First-principles data

Formula; Space group; Case; Theory; Remark; Result
amorphous SiO2 (OH/Si = 1/6, modeled as Si36O75H6); -; reaction Si-OH + HCl → Si-Cl + H2O of one molecule with one Si-OH bond, scission of one typical 1.62 Å bond, first shell of attacked Si: 4 O, of departing O: 1 H + 1 Si, O-centered angle involving this bond 122°; r2SCAN+rVV10; "the glass is a bond-switching model; leaves out any barrier to the bond's final parting"; computed gap of the cell at Γ (at the transition state) 4.57 eV
F-adsorbed Si(100) (θ = 1.7 F/nm², clean starting surface: p(2×2), buckled dimers); -; removal of one surface atom as SiF(g), simulation cell with a 1.18 nm² cross-section parallel to the surface; r2SCAN+rVV10; "not checked against measurements; an upper bound"; removal energy (at the easiest site found, with any ligands taken from the surface) 5.83 eV
amorphous In-Ga-Zn oxide (In:Ga:Zn = 4:1:1); -; 12 Ga atoms, defect-free, quenched sample 4; r2SCAN with semicore states; "such values missed their lab check; a learned potential made the glass"; "mean size of the quadrupole coupling C_Q of ⁷¹Ga (over all) 17.3 MHz; mean size of the quadrupole coupling C_Q of ⁷¹Ga (over the 3 bonded to 4 O) 26.0 MHz; mean size of the quadrupole coupling C_Q of ⁷¹Ga (over the 6 bonded to 5 O) 13.2 MHz; mean size of the quadrupole coupling C_Q of ⁷¹Ga (over the 3 bonded to 6 O) 16.7 MHz"
the gas-phase dissociative electron attachment e⁻ + isoprene → CH3C(CH2)CCH2 + H⁻; -; parent molecule: 2-methyl-1,3-butadiene; B2GP-PLYP-D3(BJ)//ωB97X-D3(BJ); not checked against measurements; thermochemical threshold energy at 0 K 3.74 eV
amorphous multicomponent oxide with In, Ga and Zn cations in a mole ratio of 2:1:2; -; "Zn atom (bonded to 4 O and 1 H; to 4 O without the defect; 1.69 Å from the defect) at an O vacancy holding two H (charge 0; as two H on metals; the missing O was bonded to 2 In, 1 Ga and 1 Zn; nearest metals Zn at 1.9 Å, In at 2.2 Å, Ga at 2.3 Å, In at 2.6 Å and Zn at 3.1 Å)"; DFT (r2SCAN); "not checked against measurements; a learned potential made the glass; includes a lasting rearrangement of the glass; with the core hole its sign may differ"; "initial-state Zn 1s binding-energy shift (relative to its element's mean in the defect-free film) 0.46 eV; initial-state Zn 1s binding-energy shift (relative to the same atom without the defect) 0.56 eV"
amorphous InGaZnO4 (cooled at 3 K/ps); -; defect-free; DFT (r2SCAN); "such values missed their lab check; a learned potential made the glass"; "mean size of the quadrupole coupling C_Q of ¹⁷O (mean over 7 quenched samples) 3.64 MHz; mean size of the quadrupole coupling C_Q of ¹⁷O (lowest of 7 quenched samples) 3.33 MHz; mean size of the quadrupole coupling C_Q of ¹⁷O (highest of 7 quenched samples) 3.84 MHz; scatter (1σ) of the mean size of the quadrupole coupling C_Q of ¹⁷O (over 7 quenched samples) 0.16 MHz; mean size of the quadrupole coupling C_Q of ⁶⁷Zn (mean over 7 quenched samples) 21.7 MHz; mean size of the quadrupole coupling C_Q of ⁶⁷Zn (lowest of 7 quenched samples) 20.6 MHz"
Pt; Fm-3m; H migration by the interstitial mechanism, no tunneling; RPBE + harmonic transition-state theory on rescaled r2SCAN geometries and vibrations; "the same calculation in r2SCAN missed its lab check on activation energies; run without spin, though r2SCAN would give the crystal moments; rough, as the barrier is comparable to kT"; "log10 of the diffusivity in m²/s (100 °C) -8.1; log10 of the diffusivity in m²/s (400 °C) -7.6; log10 of the diffusivity in m²/s (800 °C) -7.4; activation energy of diffusion (Arrhenius slope at 400 °C) 0.07 eV; log10 of the diffusion prefactor D0 in m²/s (400 °C) -7.1"
isolated neutral Be–W diatomic system; -; lowest state found, impact parameter b = 0, vs. Ecm; scalar-relativistic MP2; not checked against measurements; "distance of closest approach (at 300 eV) 0.578 Å; distance of closest approach (at 1000 eV) 0.3859 Å; distance of closest approach (at 3000 eV) 0.247 Å"
oxidation of the Si–Si bond in the silicon cluster model SiH(SiH3)F-SiH3 by HO2⁻ in aqueous solution; -; explicit solvation by 3 extra waters, 1 molar etchant, oxidation in more than one elementary step; ωB97M-V/C-PCM//B3LYP-D4; "this method missed its lab check; rough, as its top isn't a saddle"; "Gibbs energy barrier at 25 °C (largest rise from the reactants or any minimum reached first, even off the path) 44.9 kJ/mol; log10 of the Eyring rate per bond in s⁻¹ (25 °C, 1 mol/L of etchant) 4.9"
splitting of AlH(CH3)F* into AlHF* + CH3* on the mixed aluminum/rhodium-terminated RhAl(110) surface; -; -; RPBE//rev-vdW-DF2; "this method puts whole depositions too far uphill; a bond is so stretched that an adsorbate may be little more than its pieces"; reaction energy (each species adsorbed separately) 0.49 eV
the gas-phase dissociation HfCp(NMe2)⁺ (rearranged) → HfCp + NMe2⁺; -; -; ωB97M-V//ωB97X-D3(BJ); "not checked against measurements; a ground state's spin is unsure; the ion is taken intact, though it has a lower isomer"; dissociation energy at 0 K 7.13 eV
Σ19 (331)[1-10] symmetric tilt grain boundary in bcc Ta; -; -; PBEsol + Landauer transport; "the same calculation in r2SCAN missed its lab check; may depend on the cell's size"; "specific resistance 0.756 fΩ m²; mean electron reflection probability 57.1 %; Landauer conductance per area 0.7549 ×10¹⁵ S/m²"
gas-phase dissociative electron attachment e⁻ + PHMe2 → PMe2⁻ + H; -; -; ωB97M-V//ωB97X-D3(BJ); not checked against measurements; thermochemical threshold energy at 0 K 2.79 eV
polar orthorhombic (Pca21) Hf0.5Zr0.5O2 with Ce on 6.25% of the cation sites; -; (001) epitaxial film, biaxial strain of +2%, alloy modelled by one Hf15Zr15Ce2O64 SQS, spatially uniform switching where the spacer layers turn polar and the polar layers turn into spacers; DFT-PBEsol; "the same calculation in r2SCAN+rVV10 missed its lab check; real films switch at far lower fields"; "intrinsic coercive field from the path's steepest slope (forward) 22.2 MV/cm; intrinsic coercive field from the path's steepest slope (backward) 24.5 MV/cm"
ligand-transfer intermediate in the gas-phase reaction Rh(CH2CHCH2)3 + BCl3 → Rh(CH2CHCH2)2Cl + BCl2CH2CHCH2; -; spin multiplicity 1, containing both the breaking and the forming bonds; PW6B95-D3(BJ)//ωB97X-D3(BJ); not checked against measurements; enthalpy at 298 K relative to the separated reactants -89.6 kJ/mol
amorphous multicomponent oxide with In, Ga and Zn cations in a mole ratio of 1:3:2; -; O atom (bonded to 1 In and 2 Ga at 1.85 to 2.14 Å) (the higher in coupling of 2 such), quenched structure 7, no defects; r2SCAN with semicore states; "such values missed their lab check; a learned potential made the glass"; quadrupole coupling C_Q of ¹⁷O 5.75 MHz
cleavage of the HfBr–O bond in gas-phase HfOBr; -; -; ωB97M-V//ωB97X-D3(BJ); not checked against measurements; bond dissociation energy at 0 K 7.36 eV
isolated neutral In–Os diatomic system; -; lowest-energy electronic solution found, vs. two non-interacting atoms; scalar-relativistic r2SCAN; "not checked against measurements; lacks spin-orbit coupling, which matters here"; "interaction energy (1.8 Å apart) 7.378 eV; interaction energy (2 Å apart) 1.427 eV; interaction energy (2.2 Å apart) -1.249 eV; interaction energy (2.4 Å apart) -2.361 eV"
gaseous Ni(C2H4)(CO)2; -; name: dicarbonyl(ethylene)nickel; binary-encounter-Bethe (BEB) theory on Hartree-Fock orbitals with an ωB97M-V threshold; "not checked against measurements; its ionization threshold is unsure; Hartree-Fock's electronic state may differ from DFT's"; "total electron-impact ionization cross section at 8 eV 0.00822 Å²; total electron-impact ionization cross section at 10 eV 0.177 Å²; total electron-impact ionization cross section at 12 eV 0.490 Å²; total electron-impact ionization cross section at 15 eV 1.25 Å²; total electron-impact ionization cross section at 20 eV 3.08 Å²; total electron-impact ionization cross section at 30 eV 6.94 Å²"
Si substituting for Ni at the coincidence interface of NiAl(110) with bcc Ta(110); -; one solute atom per 0.70 nm², matched at 2:3 surface cells, rotated by 0°, Ta strained by 0.1% and 0.1%; RPBE; "the same calculation in r2SCAN missed its lab check; an idealized interface, with no sites tried inside the Ta; a lower, rearranged form isn't counted; the conductor would break within itself first"; Rice-Wang change in the work of separation per solute atom (negative if embrittling) (solute on the Ta fracture surface) -0.37 eV
I adatom on free-standing monolayer 2H-WSe2; -; -; r2SCAN+rVV10 + SOC; such values missed their lab check; "transition level above valence band (+1/0) -0.61 eV; transition level below conduction band (+1/0) 2.03 eV; transition level relative to the vacuum level (+1/0) -5.70 eV; transition level above valence band (0/-1) 0.68 eV; transition level below conduction band (0/-1) 0.73 eV; transition level relative to the vacuum level (0/-1) -4.41 eV"
moly disilicide; -; [1-10]-oriented step edge on the (110) face, C11b structure, unreconstructed, one layer high, from the vicinal (2 2 -1) surface with terraces 15.6 Å wide, second lowest-energy edge termination in PBEsol at midway chemical potentials, whose least coordinated atom is Si with 5 neighbours, stoichiometric; DFT-PBEsol; -; "lowering of the step energy by relaxation (per period) 166 meV; number of missing neighbours per period (within 3.13 Å, beyond the terraces') 4; step period 4.51 Å; step height 2.26 Å"
the reaction SiHF* → SiH* + F* on Si-terminated PtSi(011) (axes b < a < c); -; -; rev-vdW-DF2; -; "F-Si distance in the transition state (breaking bond) 2.25 Å; magnitude of the transition state's imaginary frequency (rigid slab) 109 cm-1; net Bader charge on the adsorbate in the transition state 0.19 e; zero-point correction to the forward barrier -0.04 eV"
N2* on TiSi2(131) (C54 phase, Si/Ti termination, cell with a < b < c); -; -; r2SCAN+rVV10//rev-vdW-DF2; the same calculation in rev-vdW-DF2 missed its lab check; "adsorption energy (negative if bound) -0.79 eV; formation energy (against NH3(g) and H2(g)) 1.20 eV"
dissociative attachment process e + TiH2F → H + TiHF⁻ in the gas phase; -; -; B2GP-PLYP-D3(BJ)//ωB97X-D3(BJ); "not checked against measurements; a ground state's spin is unsure"; thermochemical threshold energy at 0 K 2.05 eV
gaseous Hf(NCO)4; -; name: tetrakis(isocyanato)hafnium; ωB97M-V//ωB97X-D3(BJ); -; "change in the cation's energy on relaxing from the neutral's geometry -0.39 eV; change in the anion's energy on relaxing from the neutral's geometry -0.61 eV"
hydroxylated beta-Ga2O3 (010) surface with 5.8 terminal and 5.8 bridging OH groups per square nanometre; -; "reaction O-H* + InMe2(dmp) → O-InMe(dmp)* + CH4 (first ligand exchange; dmp = 3-dimethylaminopropyl), cell cross-section 1.37 nm² parallel to the surface"; RPBE//r2SCAN+rVV10; "r2SCAN+rVV10 missed its lab check on barriers; a higher saddle may lie on the way; a lower path may exist"; "activation barrier (from the adsorbed state) 0.61 eV; transition-state energy (relative to the separated reactants) 1.18 eV; overall barrier (largest rise from any state to a later one, desorption included) 1.18 eV"
α-hafnium metal; -; at the r2SCAN equilibrium geometry; hybrid DFT (HSE06); -; "ballistic conductance per area (across the (0001) plane) 0.523 ×10¹⁵ S/m²; ballistic conductance per area (across the (10-10) plane) 0.490 ×10¹⁵ S/m²; ballistic conductance per area (across the (11-20) plane) 0.497 ×10¹⁵ S/m²; ballistic conductance per area (across the (10-11) plane) 0.496 ×10¹⁵ S/m²"
α-quartz silicon dioxide; P3_221; Cr_Si, charge state -1, total spin 3/2, approximate point group C2; DD-PBE0 on HSE06 geometries; -; "net spin on all the Cr atoms 2.78 electrons; net spin on all the O atoms 0.19 electrons; net spin on all the Si atoms 0.03 electrons"
amorphous Si3N4 surface with 4.3 NH2 nm⁻² and 4.3 NH nm⁻²; -; 1,3-diisopropylimidazol-2-ylidene adsorbed, cell footprint 2.33 nm²; HSE06-D3(BJ)//r2SCAN+rVV10; "not checked against measurements; one patch of a glass that a learned potential made; the slab has a lower form"; molecular adsorption energy (negative if bound) -1.21 eV
reaction Ni(PF3)4(g) + AlH3(N(CH3)3)(g) → NiAl(s) + N(CH3)3(g) + 4 PF3(g) + 3/2 H2(g); -; -; ωB97M(2) with measured sublimation enthalpies and rev-vdW-DF2's formation energy of the solid; the same calculation in ωB97M-V missed its lab check; reaction enthalpy at 298 K 2.60 eV
gaseous Rh(chd); -; name: (1,3-cyclohexadiene)rhodium; PBE0-D3(BJ)//ωB97X-D3(BJ); not checked against measurements; "vertical ionization energy 5.93 eV; adiabatic ionization energy 5.76 eV; vertical electron affinity 0.40 eV; adiabatic electron affinity 0.46 eV; anion vertical detachment energy 0.47 eV"